Simulation summary

Calculations on a (10-11)-oriented film of Ti4Mo3 (roughly 11 Å in thickness, a {433} face of the cubic parent, outermost titanium substituted with niobium) with DFT-HSE06 yield a density of states within about 0.2 eV of the Fermi level of 0.939 states/eV per atom.